Task: estimate the scalar-relativistic CCSD(T) result for the isolated neutral K–Ti diatomic system (lowest electronic state found, relative to the separated-atom limit) (remark: not checked against measurements).
Answer: interaction energy at a separation of 0.25 Å 5164.8 eV, interaction energy at a separation of 0.3 Å 3397.2 eV, interaction energy at a separation of 0.35 Å 2327.1 eV, interaction energy at a separation of 0.4 Å 1645.5 eV, interaction energy at a separation of 0.45 Å 1193.3 eV and interaction energy at a separation of 0.6 Å 533.9 eV

Q: What does scalar-relativistic Hartree-Fock give for the isolated neutral As–Cs diatomic system (lowest electronic state found, relative to the separated-atom limit) (remark: not checked against measurements)?
A: The interaction energy at a separation of 1.3 Å is 72.79 eV, the interaction energy at a separation of 1.4 Å is 50.84 eV, the interaction energy at a separation of 1.5 Å is 35.53 eV, the interaction energy at a separation of 1.6 Å is 24.89 eV, the interaction energy at a separation of 1.8 Å is 12.50 eV and the interaction energy at a separation of 2 Å is 6.668 eV.

Q: What does scalar-relativistic Hartree-Fock give for an isolated pair of neutral Na and Hg atoms (lowest electronic state found, relative to the separate atoms) (remark: not checked against measurements)?
A: The interaction energy at a separation of 2 Å is 3.213 eV, the interaction energy at a separation of 2.2 Å is 1.782 eV, the interaction energy at a separation of 2.4 Å is 1.003 eV, the interaction energy at a separation of 2.6 Å is 0.574 eV, the interaction energy at a separation of 2.8 Å is 0.336 eV and the interaction energy at a separation of 3 Å is 0.205 eV.

Q: What does scalar-relativistic ωB97M-V give for the isolated neutral K–Zn diatomic system (lowest electronic state found, relative to the separated-atom limit) (remark: not checked against measurements)?
A: The interaction energy at a separation of 1.1 Å is 58.09 eV, the interaction energy at a separation of 1.2 Å is 39.47 eV, the interaction energy at a separation of 1.3 Å is 27.18 eV, the interaction energy at a separation of 1.4 Å is 19.09 eV, the interaction energy at a separation of 1.5 Å is 13.73 eV and the interaction energy at a separation of 1.6 Å is 10.13 eV.

Task: estimate the scalar-relativistic CCSD(T) result for an isolated pair of neutral Mn and Se atoms (lowest electronic state found, relative to the separate atoms) (remark: not checked against measurements).
Answer: interaction energy at a separation of 0.4 Å 2716.0 eV, interaction energy at a separation of 0.45 Å 1892.1 eV, interaction energy at a separation of 0.5 Å 1362.8 eV, interaction energy at a separation of 0.6 Å 770.3 eV, interaction energy at a separation of 0.7 Å 463.3 eV and interaction energy at a separation of 0.8 Å 283.5 eV

Task: estimate the scalar-relativistic MP2 result for the isolated neutral Cr–Rh diatomic system (lowest electronic state found, relative to the separated-atom limit) (remark: not checked against measurements).
Answer: interaction energy at a separation of 0.3 Å 7152.6 eV, interaction energy at a separation of 0.35 Å 4790.2 eV, interaction energy at a separation of 0.4 Å 3342.0 eV, interaction energy at a separation of 0.45 Å 2396.0 eV, interaction energy at a separation of 0.5 Å 1760.9 eV and interaction energy at a separation of 0.6 Å 986.1 eV

Task: estimate the scalar-relativistic ωB97M-V result for a pair of neutral Ti atoms in vacuum (lowest electronic state found, relative to the separated-atom limit) (remark: not checked against measurements).
Answer: interaction energy at a separation of 0.2 Å 9223.9 eV, interaction energy at a separation of 0.25 Å 5771.1 eV, interaction energy at a separation of 0.3 Å 3765.2 eV, interaction energy at a separation of 0.35 Å 2531.2 eV, interaction energy at a separation of 0.4 Å 1759.1 eV and interaction energy at a separation of 0.45 Å 1267.1 eV

Q: What does scalar-relativistic r2SCAN give for an isolated pair of neutral Be and Cs atoms (lowest electronic state found, relative to the separate atoms) (remark: not checked against measurements)?
A: The interaction energy at a separation of 2.6 Å is 0.372 eV, the interaction energy at a separation of 2.8 Å is 0.093 eV, the interaction energy at a separation of 3 Å is -0.038 eV and the interaction energy at a separation of 3.25 Å is -0.235 eV.

Task: estimate the scalar-relativistic ωB97M-V result for the isolated neutral Sb–Lu diatomic system (lowest electronic state found, relative to the separated-atom limit) (remark: not checked against measurements).
Answer: interaction energy at a separation of 0.4 Å 8019.3 eV, interaction energy at a separation of 0.45 Å 5511.1 eV, interaction energy at a separation of 0.5 Å 3898.9 eV, interaction energy at a separation of 0.6 Å 2108.7 eV, interaction energy at a separation of 0.7 Å 1206.1 eV and interaction energy at a separation of 0.8 Å 709.7 eV

Task: estimate the scalar-relativistic Hartree-Fock result for an isolated pair of neutral Li and In atoms (lowest electronic state found, relative to the separate atoms) (remark: not checked against measurements).
Answer: interaction energy at a separation of 0.8 Å 81.27 eV, interaction energy at a separation of 0.9 Å 52.03 eV, interaction energy at a separation of 1 Å 34.10 eV, interaction energy at a separation of 1.1 Å 22.99 eV, interaction energy at a separation of 1.2 Å 15.93 eV and interaction energy at a separation of 1.3 Å 11.29 eV

Q: What does scalar-relativistic CCSD(T) give for the isolated neutral I–Tl diatomic system (lowest electronic state found, relative to the separated-atom limit) (remark: not checked against measurements; lacks spin-orbit coupling, which matters here)?
A: The interaction energy at a separation of 2 Å is 3.879 eV, the interaction energy at a separation of 2.2 Å is -0.307 eV and the interaction energy at a separation of 2.4 Å is -2.303 eV.

Task: estimate the scalar-relativistic CCSD(T) result for the isolated neutral N–Ca diatomic system (lowest electronic state found, relative to the separated-atom limit) (remark: not checked against measurements).
Answer: interaction energy at a separation of 0.35 Å 923.0 eV, interaction energy at a separation of 0.4 Å 670.0 eV, interaction energy at a separation of 0.45 Å 503.1 eV, interaction energy at a separation of 0.6 Å 221.2 eV, interaction energy at a separation of 0.7 Å 124.5 eV and interaction energy at a separation of 0.8 Å 70.58 eV